rev-vdW-DF2 gives Mo(CO)6/W(110), clean surface (intact molecule, surface coverage 0.88 nm^-2) (remark: at best metastable, as a reacted form is lower in r2SCAN+rVV10) a shortest adsorbate–surface C–W distance of 2.13 Å.